## Co<sub>2</sub>Ga<sub>3</sub>RhZr<sub>3</sub> [#189], (10-10) facet, 18.0 Å film
r²SCAN results
avg. NN distance r<sub>NN</sub>: 2.565 Å
z<sub>max</sub> − z<sub>min</sub> of the slab's atomic positions: 16.61 Å
minimum nearest-neighbour distance: 2.464 Å

## HfZn<sub>5</sub>Zr<sub>4</sub> [#123], (110) facet, 9.3 Å film
r²SCAN results
avg. NN distance r<sub>NN</sub>: 2.850 Å
z<sub>max</sub> − z<sub>min</sub> of the slab's atomic positions: 7.124 Å
minimum nearest-neighbour distance: 2.805 Å

## Ag<sub>4</sub>PdZn<sub>5</sub> [#123], (101) facet, 12.1 Å film
r²SCAN results
avg. NN distance r<sub>NN</sub>: 2.642 Å
z<sub>max</sub> − z<sub>min</sub> of the slab's atomic positions: 11.38 Å
minimum nearest-neighbour distance: 2.495 Å

## CuRhSi<sub>2</sub>Zr [#119], (100) facet, 3.7 Å film
r²SCAN results
avg. NN distance r<sub>NN</sub>: 2.345 Å
z<sub>max</sub> − z<sub>min</sub> of the slab's atomic positions: 2.864 Å
minimum nearest-neighbour distance: 2.273 Å

## Pt<sub>2</sub>ScSrZn [#119], (100) facet, 6.3 Å film
r²SCAN results
avg. NN distance r<sub>NN</sub>: 2.700 Å
z<sub>max</sub> − z<sub>min</sub> of the slab's atomic positions: 4.155 Å
minimum nearest-neighbour distance: 2.545 Å

## Ga<sub>3</sub>PtSn<sub>2</sub>Y<sub>3</sub> [#189], (10-10) facet, 18.8 Å film
r²SCAN results
avg. NN distance r<sub>NN</sub>: 2.786 Å
z<sub>max</sub> − z<sub>min</sub> of the slab's atomic positions: 17.13 Å
minimum nearest-neighbour distance: 2.587 Å

## Al<sub>5</sub>CuRu<sub>4</sub>, (110)-oriented slab, about 9 Å thick ({310} on the underlying cubic axes), with Ir for the outermost Ru
GGA-PBEsol results
avg. NN distance r<sub>NN</sub>: 2.492 Å
vertical height h between the lowest and highest atoms: 8.100 Å
separation between a replacement atom and the closest atom in the rest of the thin film: 2.481 Å

## Hg<sub>3</sub>Yb [#194], (0001) facet, 9.9 Å film
r²SCAN results
avg. NN distance r<sub>NN</sub>: 3.152 Å
z<sub>max</sub> − z<sub>min</sub> of the slab's atomic positions: 7.979 Å
minimum nearest-neighbour distance: 3.104 Å